Calculated properties

crystal	symmetry	case	lab value	theory	computed band gap [eV]
c-BN	-	-	band gap = 6.0 eV (cubic (zincblende), indirect)	B3LYP	6.57
CsLiO	P63/mmc, No. 194	-	-	SCAN	2.24
PbAl2TiO6	P-3m1	on the lattice of PbAl2SiO6	-	MS2	0.00
Sn2SSe3	P-3m1, No. 164	P-3m1 configuration, 25% heteroatomic pairs	-	PBE+D3(BJ)	0.51